DFT results

compound	symmetry	method	result
trigonal AtO6RhSr	P312, trigonal	r2SCAN meta-GGA	energy spacing of the two uppermost valence bands 0.01 eV
tetragonal C8Cs4N8S8U	P4/n, tetragonal	HSE06 hybrid DFT	calculated band-gap energy 2.9 eV
Rb4KTl3Br8	R-3m	r2SCAN+rVV10	energy spacing of the two uppermost valence bands 0.00 eV
orthorhombic CuGa6Rh	Cmmm, orthorhombic	r2SCAN meta-GGA	Vzz(Rh) -1.60 ×10²¹ V/m²; Rh quadrupolar asymmetry parameter ηQ 0.15; Vzz(Cu) -3.18 ×10²¹ V/m²; Cu quadrupolar asymmetry parameter ηQ 0.05; modulus of the copper nuclear quadrupole coupling e²Qq/h 16.9 MHz; highest ν_NQR(Cu) 8.47 MHz
K3Ag2PbCl9	P-3m1	r2SCAN+rVV10	450 nm reflectance 3 %; 550 nm reflectance 3 %; 633 nm reflectance 25 %; 650 nm reflectance 26 %
monoclinic HIK2S	P21/m, monoclinic	r2SCAN+rVV10	mean atomic volume 31 Å^3/atom
tetragonal CaPt4Sn3Sr2	P-4m2, tetragonal	r2SCAN meta-GGA	number of electrons in occupied 5d states per Pt atom 9.3; normalized first moment of the occupied Pt 5d projected density of states about EF -3.23 eV; number of electrons in occupied 5s states per Sn atom 1.6; normalized first moment of the occupied Sn 5s projected density of states about EF -7.77 eV; number of electrons in occupied 5p states per Sn atom 3.1; normalized first moment of the occupied Sn 5p projected density of states about EF -3.12 eV
YHfAg6	Pmm2	r2SCAN meta-GGA	D(EF) 0.45 per eV per atom
tetragonal AsLaNiPdSb	P4/nmm, tetragonal	r2SCAN meta-GGA	C11 164 GPa; C12 84.1 GPa; C13 82.4 GPa; C33 175 GPa; C44 45.3 GPa; C66 40.6 GPa
Sr4AlNbO8	P21/c	r2SCAN meta-GGA	C44 52.1 GPa; C55 53.2 GPa; C66 50.6 GPa; C15 -1.7 GPa; C25 -6.1 GPa; C35 -1.0 GPa
tetragonal BSiTa4	P4/mcc, tetragonal	r2SCAN meta-GGA	L* value 77; CIELAB a* (+ red, − green) 1; b* value 2; chroma C* 2
cubic CoPtScSn	F-43m, cubic	r2SCAN meta-GGA	magnetisation μ0M 0.34 T; spin polarisation at the Fermi level 46 %